{"compound": "Si0.5Ge0.5(100)-(2×1), with one H on each dimer atom, after adsorbing 3.3 HCl per nm²", "system": "1.23 nm² cell", "method": "r2SCAN+rVV10", "remark": "a rebuilt layer, which a real surface needn't reach; from a provisional projection; one random arrangement of the alloy", "mean ICOHP of the intact back bonds to Ge, Si before the modification (surface Ge bonded to 1 H of the added atoms) [eV]": -5.26, "mean ICOHP of the intact back bonds to Ge, Si after the modification (surface Ge bonded to 1 H of the added atoms) [eV]": -5.41}